Calculated properties

When the intermediate in the aqueous cleavage of the Si-O bond of Si((CH2)3NH2)(OH)2-OSiH3 (a cluster model of a low-k film or a silane's monolayer) by HF2⁻ (3 further explicit waters, etchant at 1 mol/L, associative path; at this point: adduct) is calculated with ωB97M-V/SMD//B3LYP-D4, the Si-O Wiberg bond order (bond to the leaving group) is 0.48, the IAO partial charge of the central Si is 1.80 e, the partial charge on the leaving oxygen from intrinsic atomic orbital analysis is -1.03 e and the WBI of the newly formed Si–F bond is 0.45. When the aqueous cleavage of the Si-Ge bond of SiH3-GeH3 (a cluster model of SiGe) by OH⁻ (3 further explicit waters, etchant at 1 mol/L, associative path) is calculated with ωB97M-V/SMD//B3LYP-D4 (remark: this method missed its lab check; no saddle was found, so a constrained structure stands in for it; in ωB97M-V/SMD it lies below a neighboring minimum, so is no barrier from that side), the ΔG(isolated reactants → transition state 2) for cleavage of the Si–Ge bond at 25 °C is 18.4 kJ/mol. We ran optB88-vdW//rev-vdW-DF2 on HCHO adsorbed on the Ni/Si-terminated NiSi(111) surface (remark: the same calculation in rev-vdW-DF2 missed its lab check) and found that its energy of adsorption (negative = exothermic) is -2.26 eV and its energy of formation from CH4(g), H2O(g) and H2(g) is 0.01 eV. When the Σ41 (443)[1-10] symmetric tilt grain boundary in bcc Ta is calculated with r²SCAN (remark: may depend on the cell's size), the distance from the center of the largest interstitial hole to the nearest nucleus is 2.15 angstrom.